1. bilayer of α-In2Se3-type In2S3 (fourfold side down) on α-In2Se3-type In2S3 (fourfold side up) in AcBbA AbBcA stacking, +2% equibiaxial strain, bottom-up stacking notation, uppercase anions: optB86b-vdW (remark: not checked against measurements; a layer's own planes slip at some shifts, so it may keep its form only by symmetry) energy difference from the AcBbA BcCaB-stacked bilayer 104.15 meV per unit cell, d_int (distance between the layers' facing atomic planes) 3.726 Å